Simulation summary

## triclinic VInTl₂Br₆ in P1̄, #2
r2SCAN+U+rVV10 results
field gradient Vzz (Tl): 3.28 ×10²¹ V/m²
field gradient's asymmetry (Tl): 0.29
field gradient Vzz (In): 3.27 ×10²¹ V/m²
field gradient's asymmetry (In): 0.10
quadrupole coupling size (In): 61.0 MHz
highest NQR line (In): 10.2 MHz

## orthorhombic AgMgCa₂ in Amm2, #38
r2SCAN results
field gradient Vzz (Mg): 0.89 ×10²¹ V/m²
field gradient's asymmetry (Mg): 0.29
quadrupole coupling size (Mg): 4.27 MHz
highest NQR line (Mg): 1.26 MHz
field gradient Vzz (Ag): 4.03 ×10²¹ V/m²
field gradient's asymmetry (Ag): 0.33

## orthorhombic ZnNi₃Sc₃ in Cmcm, #63
r2SCAN results
field gradient Vzz (Zn): 9.34 ×10²¹ V/m²
field gradient's asymmetry (Zn): 0.52
quadrupole coupling size (Zn): 27.5 MHz
highest NQR line (Zn): 7.88 MHz

## rhombohedral NiLaCaSi in R3m, #160
r2SCAN+rVV10 results
field gradient Vzz (Si): 1.34 ×10²¹ V/m²
field gradient's asymmetry (Si): 0.00

## orthorhombic BeFr₂Po₂ in Ibam, #72
r2SCAN+rVV10 results
field gradient Vzz (Fr): -10.3 ×10²¹ V/m²
field gradient's asymmetry (Fr): 0.78
field gradient Vzz (Be): 0.05 ×10²¹ V/m²
field gradient's asymmetry (Be): 0.83
quadrupole coupling size (Be): 0.064 MHz
highest NQR line (Be): 0.035 MHz

## monoclinic Pt₂SrBa₂ in C2/m, #12
r2SCAN results
field gradient Vzz (Ba): -6.29 ×10²¹ V/m²
field gradient's asymmetry (Ba): 0.68
quadrupole coupling size (Ba): 35.9 MHz
highest NQR line (Ba): 19.3 MHz
field gradient Vzz (Sr): 10.5 ×10²¹ V/m²
field gradient's asymmetry (Sr): 0.01

## monoclinic C₅H₁₁NO in P2₁/c, #14
r2SCAN+rVV10 results
field gradient Vzz (O): -13.5 ×10²¹ V/m²
field gradient's asymmetry (O): 0.52
quadrupole coupling size (O): 8.38 MHz
highest NQR line (O): 2.40 MHz
field gradient Vzz (N): -5.85 ×10²¹ V/m²
field gradient's asymmetry (N): 0.35

## trigonal Zn₇Au₂Pd in P3m1, #156
r2SCAN results
field gradient Vzz (Pd): 3.82 ×10²¹ V/m²
field gradient's asymmetry (Pd): 0.00
quadrupole coupling size (Pd): 61.0 MHz
highest NQR line (Pd): 18.3 MHz

## LaAg2Al4 in Cmmm
r2SCAN results
field gradient Vzz (La): 6.58 ×10²¹ V/m²
field gradient's asymmetry (La): 0.06
quadrupole coupling size (La): 32.8 MHz
highest NQR line (La): 7.03 MHz

## monoclinic IrRhSr₆ in C2/m, #12
r2SCAN+rVV10 results
field gradient Vzz (Rh): 1.00 ×10²¹ V/m²
field gradient's asymmetry (Rh): 0.33

## tetragonal Cr₂Sc₂Ge₂C in I4/mmm, #139
r2SCAN results
field gradient Vzz (Sc): -3.83 ×10²¹ V/m²
field gradient's asymmetry (Sc): 0.22
quadrupole coupling size (Sc): 20.4 MHz
highest NQR line (Sc): 4.35 MHz
field gradient Vzz (Cr): -9.19 ×10²¹ V/m²
field gradient's asymmetry (Cr): 0.16

## orthorhombic Pt₃PdY₄ in Pmm2, #25
r2SCAN results
field gradient Vzz (Pd): -6.56 ×10²¹ V/m²
field gradient's asymmetry (Pd): 0.69
quadrupole coupling size (Pd): 105 MHz
highest NQR line (Pd): 29.1 MHz

## K2UTiN4 in P2/m
r2SCAN results
field gradient Vzz (Ti): -7.58 ×10²¹ V/m²
field gradient's asymmetry (Ti): 0.55
quadrupole coupling size (Ti): 45.3 MHz
highest NQR line (Ti): 9.39 MHz

## trigonal SbTeAt in P3m1, #156
r2SCAN+rVV10 results
field gradient Vzz (Sb): 0.77 ×10²¹ V/m²
field gradient's asymmetry (Sb): 0.00
quadrupole coupling size (Sb): 10.2 MHz
highest NQR line (Sb): 3.05 MHz
field gradient Vzz (Te): -7.44 ×10²¹ V/m²
field gradient's asymmetry (Te): 0.00

## tetragonal Al₂Hf in I4₁/amd, #141
r2SCAN results
field gradient Vzz (Hf): -8.30 ×10²¹ V/m²
field gradient's asymmetry (Hf): 0.49
quadrupole coupling size (Hf): 676 MHz
highest NQR line (Hf): 141 MHz

## triclinic NbCoLaBaO₆ in P1, #1
r2SCAN+U results
field gradient Vzz (Nb): -1.07 ×10²¹ V/m²
field gradient's asymmetry (Nb): 0.77
quadrupole coupling size (Nb): 8.26 MHz
highest NQR line (Nb): 1.31 MHz